First-principles data

With HSE, we obtain for F8 Tl1 V1 (Amm2) (uniaxial [001] strain of +1%) a volume of 13.7 Å³/atom.
With r²SCAN+D3(BJ), we obtain for As1 N9 (R-3) a volume of 14.5 Å³/atom.
With evGW0@r²SCAN, we obtain for Cd2Zn6SeSTe6 (Cm) a calculated band gap of 1.91 eV.
Calculations on Ba1 Cl4 Sr1 (P4/mmm) with GAM yield a volume of 31.7 Å³/atom.
Calculations on Bi3 Sc1 Se4 Te2 (Cm) with rev-vdW-DF2 yield a mean electron effective mass of 0.26 m_e.
With r²SCAN, we obtain for Al7 Co1 Mo1 Nb2 (Cm) a volume of 15.1 Å³/atom.
With GGA-PBEsol, we obtain for K2TaBr6 (Fm-3m) (-1.2% uniaxial strain along [110]) a density of states within about 0.2 eV of the Fermi level of 0.847 states/eV per atom, an energy relative to the unstrained cell of 0.321 meV/atom and a uniaxial stress, positive in tension of -0.274 GPa.
Calculations on P1 Pd5 (C2/m) with GGA-PBEsol (remark: without LO-TO splitting) yield a highest zone-center phonon frequency of 361 cm-1.
Calculations on Pt3 Rh1 (Pm-3m) (+2.4% biaxial strain in (001), no Poisson relaxation) with HISS yield a density of states within about 0.2 eV of the Fermi level of 1.250 states/eV per atom, a mean Fermi velocity of 3.866 10⁵ m/s, an energy relative to the unstrained cell of 27.47 meV/atom and a mean in-plane stress, positive in tension of 11.90 GPa.
Calculations on C6H15N3O7 (P21) (at 1.5 gigapascals) with DSH yield a calculated smallest direct gap of 8.597 eV.
With r²SCAN, we obtain for Cd2 Hg1 Se4 Zn1 (Ima2) a volume of 27.4 Å³/atom.
With r²SCAN, we obtain for C6H28N6S6Pb2 (P-1) (remark: doubtful: the cell isn't fully relaxed) a bulk modulus of 14 GPa.